PBEsol+D3(BJ) predicts that P substituting for S (site 3 of 3) in CsAgTeS3 in P21/c (1 in 12) (remark: doubtful: it includes the strain energy of another functional's geometry) has a ΔE_sub of 2.11 eV.